Computed values

1. Al1 Nb1 O6 Pb2 (space group P4/mmm): DD-PBE0 theoretical smallest direct gap 1.893 eV
2. CuMg2AlS4 (space group I-4): PBEsol theoretical smallest direct gap 2.103 eV
3. Sb2 Sn1 Te4 (space group R-3m), (0001) in-plane biaxial strain of +1.2%: rVV10 (remark: doubtful: the gap is so narrow that the bands may be crossed or inverted) theoretical smallest direct gap 0.073 eV
4. Ge2 N4 Si1 (space group Imma): r²SCAN+D3(BJ) theoretical smallest direct gap 2.933 eV